Calculated properties

Calculations on In₄CuAu (P4/mmm) with MACE-MPA-0 (machine-learned potential) yield a bulk modulus of 55 GPa.

With r²SCAN, we obtain for Ti2NbSb (P4/mmm) a bulk modulus of 137 GPa.

With MACE-MPA-0 (machine-learned potential), we obtain for Mg2RhCoSb2 (Ibam) a bulk modulus of 72 GPa.

Calculations on MoNb₃Ta₂ (Amm2) with PET-OMAD-S (machine-learned potential) yield a bulk modulus of 170 GPa.

Calculations on ordered NbMo₀.₇₅W₀.₂₅B (Cm) with PET-MAD-S 1.6 (machine-learned potential) yield a bulk modulus of 215 GPa.

Calculations on AgPt₄ (I4/m) with r²SCAN yield a bulk modulus of 224 GPa.

Calculations on AlCuNiTi (Imm2) with GGA-PBEsol yield a bulk modulus of 166 GPa.

Calculations on Ca₃Sr₃As₄P₂ (P6̄2m) with MACE-MPA-0 (machine-learned potential) yield a bulk modulus of 47 GPa.

With MACE-MPA-0+D3(BJ) (machine-learned potential), we obtain for RbCdInI6 (P312) (remark: doubtful: it relaxed to a cell whose proportions differ from the given one's by over 8%) a bulk modulus of 14 GPa.

With r2SCAN+D3(BJ), we obtain for GeS2 (P21/c) a bulk modulus of 17 GPa. In experiments on GeS2 (amorphous), the bulk modulus is 13.5 GPa.

With r²SCAN, we obtain for GaMnV (I4mm) a bulk modulus of 198 GPa.

Calculations on CrTiHfN3 (P3m1) with MACE-MPA-0 (machine-learned potential) (remark: not the ground state) yield a bulk modulus of 245 GPa.

Calculations on ordered Cd₀.₂Zn₀.₈O (I4̄) with GGA-PBEsol yield a bulk modulus of 136 GPa.

With GGA-PBEsol, we obtain for In₄Ca₉ (I4/m) a bulk modulus of 29 GPa.

With PET-MAD-S 1.6 (machine-learned potential), we obtain for PdMoHf₂ (Fm3̄m) a bulk modulus of 153 GPa.

With r²SCAN, we obtain for OsRuRh8 (P2/m) a bulk modulus of 300 GPa.

Calculations on WCrCN (P3m1) with MACE-MPA-0 (machine-learned potential) yield a bulk modulus of 284 GPa.

Calculations on barium indate (P4/mmm) with GGA-PBEsol yield a bulk modulus of 105 GPa.

Calculations on ordered Zn₀.₂Cd₀.₂Hg₀.₆S₀.₄Te₀.₆ (Pm) with Stillinger-Weber (force field) yield a bulk modulus of 52 GPa.

Calculations on Hf3Fe2Cu (P4/mmm) with GGA-PBEsol yield a bulk modulus of 169 GPa.

Calculations on Y₆AsPSb₄ (Cmmm) with GGA-PBEsol yield a bulk modulus of 71 GPa.

Calculations on Zn₃Au₂Ni (P4/mmm) with GGA-PBEsol yield a bulk modulus of 151 GPa.

With GGA-PBEsol, we obtain for NbMoC2 (P-62m) a bulk modulus of 327 GPa.

Calculations on ordered Sn₀.₅Ge₂Si₀.₅N₄ (F4̄3m) with SevenNet-l3i5 (machine-learned potential) yield a bulk modulus of 226 GPa.

Calculations on PtKCsTe₂ (Imm2) with HSE yield a bulk modulus of 22 GPa.

With MACE-MPA-0 (machine-learned potential), we obtain for Ni₄HfMg₃ (P4/mmm) a bulk modulus of 87 GPa.

Calculations on MgBa₈ (I4/mmm) with PET-MAD-S 1.6 (machine-learned potential) yield a bulk modulus of 10 GPa.

With BLYP, we obtain for IrKCs₂F₆ (Fm3̄m) a bulk modulus of 34 GPa.

Calculations on Cd₂BeO₃ (Cmc2₁) with SevenNet-l3i5 (machine-learned potential) yield a bulk modulus of 123 GPa.

With MACE-MPA-0 (machine-learned potential), we obtain for Ta2VFe (Fm-3m) a bulk modulus of 222 GPa.

With GGA-PBEsol, we obtain for CoIr₄Ru₄ (I4/mmm) a bulk modulus of 356 GPa.

With MACE-MPA-0 (machine-learned potential), we obtain for AuZr₃C (Cmcm) a bulk modulus of 139 GPa.